Ag3AsSe4 in Pmn21, gap: HSE06, wavelength: 589, thickness: 500 by an independent-particle absorption spectrum (r2SCAN, shifted to HSE06's gap) → calculated blueshift of the optical absorption onset from the electronic band gap 0.12 eV, real refractive index (589 nm) 3.61, birefringence at 589 nm 0.749
Sr3(BO3)P in P63/mmc, gap: HSE06, wavelength: 589, thickness: 500 by an independent-particle absorption spectrum (r2SCAN, shifted to HSE06's gap) → calculated blueshift of the optical absorption onset from the electronic band gap 0.46 eV, real refractive index (589 nm) 2.24, birefringence at 589 nm 0.111